First-principles data

According to ωB97M-V//ωB97X-D3(BJ), gaseous WSCl4 (name: tetrachlorosulfidotungsten) has a S 3p share of the orbital emptied by vertical ionization of 50 %, a Cl 3p share of the orbital emptied by vertical ionization of 43 %, a W 5d share of the orbital emptied by vertical ionization of 6 % and a root-mean-square radius of the orbital emptied by vertical ionization of 2.2 Å. According to r²SCAN with HSE06 band edges, zirconium substituting for silicon in alpha-trisilicon tetranitride (space group P31c) (on the 6c site with 4 N neighbours at a mean 1.74 Å, in the growth that favours it most, with chemical potentials relative to the elements of -2.88 eV for Zr and -1.6 eV for Si) (remark: not converged with the cell's size; an unsure finite-size correction; not checked against measurements) has a formation energy with Fermi level at valence band top (charge -3) of 18.17 eV and a formation energy with Fermi level at valence band top (charge -4) of 24.02 eV.